First-principles data

Formula & Symmetry & System & observed & Theory & Ionisation energy [eV] \\
\hline
monoclinic PdSeO3(100) surface & P21/m, monoclinic & Se-terminated, with 3 O beneath, from the bulk band edges & - & r2SCAN+rVV10 & 4.78 \\
Ca4GeSe5 & I4 & (110) surface, ending in half a plane of GeSe over CaSe, from the bulk band edges & - & HSE06 & 5.44 \\
monoclinic SnSrSiS4(011) surface & P21/m, monoclinic & SnS2-terminated, with SrS beneath, from the bulk band edges & - & r2SCAN & 5.75 \\
triclinic FeLaCaSbO6(100) surface & P1, triclinic & terminated by 2 O, with O beneath, from the bulk band edges & - & HSE06 & 4.74 \\
orthorhombic SnBa2S3F2(011) surface & Pnma, orthorhombic & Ba-terminated, with S beneath, from the bulk band edges & - & r2SCAN & 5.19 \\
hexagonal NiRbBr3(21-30) surface & P63/mmc, hexagonal & terminated by a half layer of Br, with Br (out of RbBr), Rb (out of RbBr), a half layer of Br, 2 Ni, 2 Br, RbBr, RbBr, 2 Br and 2 Ni beneath, from the bulk band edges & - & r2SCAN+U+rVV10 & 6.64 \\
alpha-CaF2(111) surface & - & F-terminated, with Ca beneath, from the bulk band edges & CaF2 (Fm-3m): ionisation energy 11.96 eV (printed as work function, Fermi energy plus half the gap) & r2SCAN & 8.60 \\
FeSi-type OsSi(100) surface & P213, cubic & Os-terminated, with Si beneath, from the bulk band edges & - & r2SCAN & 4.90 \\